Simulation summary

SrV3Si2 (space group P2/m)
functional: r2SCAN
net magnetic moment μ: 0.00 Bohr magnetons per atom

ScAg3Sb2 (space group #166)
functional: r2SCAN+rVV10
net magnetic moment μ: 0.00 Bohr magnetons per atom

Y2Cr2S5 (space group #55)
functional: r2SCAN+rVV10
remark: the magnetic order is undecided
net magnetic moment μ: 0.00 Bohr magnetons per atom

ZnGaPO (space group #29)
functional: r2SCAN+rVV10
net magnetic moment μ: 0.00 Bohr magnetons per atom

CoNi2 (space group #62)
functional: r2SCAN
net magnetic moment μ: 1.13 Bohr magnetons per atom

MgNi2Bi (space group #143)
functional: r2SCAN+rVV10
remark: the magnetic order is undecided
net magnetic moment μ: 0.20 Bohr magnetons per atom

ordered BeTe0.5Se0.5 (space group #25)
functional: r2SCAN+rVV10
net magnetic moment μ: 0.00 Bohr magnetons per atom

Mo3O4 (space group #141)
functional: r2SCAN+U
remark: the magnetic order is undecided
net magnetic moment μ: 0.00 Bohr magnetons per atom

Re2BeSi3 (space group Amm2)
functional: r2SCAN
net magnetic moment μ: 0.00 Bohr magnetons per atom

SrMg4O5 (space group Immm)
functional: r2SCAN
net magnetic moment μ: 0.00 Bohr magnetons per atom

Ni6FeO7 (space group #15)
functional: r2SCAN+U
net magnetic moment μ: 0.00 Bohr magnetons per atom

SmAgUO5 (space group #166)
functional: r2SCAN
remark: 4f moments left out
net magnetic moment μ: 0.00 Bohr magnetons per atom

SrCaHf2Ta4O12 (space group P21/m)
functional: r2SCANh
net magnetic moment μ: 0.00 Bohr magnetons per atom

PaBN (space group Cmcm)
functional: r2SCAN
net magnetic moment μ: 0.00 Bohr magnetons per atom

AuIrO4 (space group #148)
functional: r2SCAN
net magnetic moment μ: 0.18 Bohr magnetons per atom

Ta2CN (space group #141)
functional: r2SCAN
net magnetic moment μ: 0.00 Bohr magnetons per atom